With r2SCAN+rVV10 shifted to the HSE06 gap, we obtain for ThH2P2O6 (No. 164) an ordinary refractive index at 589 nm of 1.69 and a refractive index for 589 nm light polarised parallel to the c-axis of 1.63.